DFT results

| compound | space group | experimental value | functional | calculated electronic band gap [eV] |
|---|---|---|---|---|
| zircon-type YAsO4 | - | - | r²SCAN | 4.87 |
| InSb | P63/mmc | InSb (zincblende, F-43m): band gap 0.18 eV (298 K) | r²SCAN | 0.00 |
| Rh2BeAl | Fm-3m | - | r²SCAN | 0.00 |
| TlBiO2 | C2/c | - | HSE06 | 1.76 |
| TlCu2Se2 | I4/mmm | - | r²SCAN | 0.00 |
| Tl2SiS3 | P-1 | band gap 2.6 eV | HSE06 | 2.61 |
| Ba2Sr2Ta2O9 | P321 | - | HSE06 | 5.15 |
| NaCl-type TlBr | - | TlBr (cubic, Pm-3m): band gap 2.68 eV (298 K) | r2SCAN+rVV10 | 2.29 |
| Zn2Fe3CrO8 | R-3m | - | r2SCAN+U | 1.82 |
| RbSbBrF3 | P-1 | - | PBE | 3.77 |
| SrCaNCl | R-3m | - | r2SCAN+rVV10 | 2.23 |
| tetragonal CsReO4 | I41/a | - | HSE06 | 5.96 |
| Na3Mn4O8 | C2/m | - | r²SCAN | 1.11 |
| PaPt2Ga | P63/mmc | - | r²SCAN | 0.00 |
| As2O3 | R3m | As2O3 (monoclinic, P21/c): band gap 4.0 eV | HSE06 | 4.45 |
| CsRbAt2 | R-3m | - | HSE06 | 3.96 |